formula & symmetry & case & method & computed energy band gap [eV] \\
\hline
trigonal ZrTaSTe3 & P3m1, no. 156 & -1.5% biaxial strain in the (0001) plane & SCAN+rVV10 & 0.00 \\